Simulation summary

w-GaN:Nd with Nd at 33.3% of cation sites, stress-free, Ga₃₂Nd₁₆N₄₈ SQS supercell, one configuration / DFT-HSE06 (remark: not checked against measurements) / thickness-mode electromechanical coupling coefficient kt² 4.8 %